formula	symmetry	functional	inverse range of the screening [Å⁻¹]
HgGe2O5	P-1	a fit to the RPA's screening (on r²SCAN's bands)	1.42
CdBeGe2As4	I-4	a fit to the RPA's screening (on r²SCAN's bands)	1.20
Ca3SbBO3	P63/mmc	a fit to the RPA's screening (on r²SCAN's bands)	1.24
HgAg2SiSe2S2	C2	a fit to the RPA's screening (on r²SCAN's bands)	1.23
TiSnO4	Cmmm	a fit to the RPA's screening (on r²SCAN's bands)	1.43
Ag2ZnSiS4	Pc	a fit to the RPA's screening (on r²SCAN's bands)	1.28
AlInAg2O4	P-3m1	a fit to the RPA's screening (on r²SCAN's bands)	1.39
SnHfO4	Cmmm	a fit to the RPA's screening (on r²SCAN's bands)	1.45